First-principles data

formula  system  functional  remark  result
SiO₂(101) surface (α-cristobalite) bearing 4.9 OH/nm² as single silanols  reaction O-Ni(C5H5)* + H2O → O-Ni(OH)* + CpH (co-reactant's ligand exchange; following O-H* + NiCp2 → O-Ni(C5H5)* + CpH; the grafted Ni is bonded to one O of the surface), 1.63 nm² surface cell  HSE06-D3(BJ)//r2SCAN+rVV10  r2SCAN+rVV10 missed its lab check on barriers; a higher saddle may lie on the way  activation energy with respect to the adsorbed reactant 1.31 eV; relative energy of the transition state (zero = separated reactants) 0.52 eV; activation energy of the reverse reaction starting from the adsorbed products 0.34 eV; ΔE‡_overall, largest rise from any state to a subsequent one, desorption step included 1.42 eV
amorphous Si₃N₄ slab bearing 4.3 NH₂ and 4.3 NH per square nanometer of surface  etch step (*N)2SiF2 + HF(g) + H2O(g) → (*N)SiF3 + *NH + H2O(g) (HF breaking the Si-N back bond, with H2O as the proton's relay; once the site has reacted with 1 HF), reacting Si: initial d(Si-F) = 1.59, 1.61 Å, d(Si-N) = 1.73, 1.75 Å, 1.73 Å bond broken, 1.16 nm² supercell  rev-vdW-DF2//r2SCAN+rVV10  r2SCAN+rVV10 missed its lab check on barriers; a proton is already shared or passed in the adsorbed state; its edge-sharing tetrahedra may be unusually reactive; one patch of a glass that a learned potential made; one site of one small amorphous model; the surface is metastable, as it has a lower form  reaction barrier measured from the adsorbed initial state 1.40 eV